4-layer GaSe with AbbA BccB CaaC BccB stacking, stacking written from the bottom layer up, anion sites capitalized / r2SCAN+rVV10 (remark: not checked against measurements) / layer 1 character of the conduction-band minimum (bottom layer = 1) 20 % / layer 2 character of the conduction-band minimum (bottom layer = 1) 32 % / layer 3 character of the conduction-band minimum (bottom layer = 1) 30 % / layer 4 character of the conduction-band minimum (bottom layer = 1) 18 %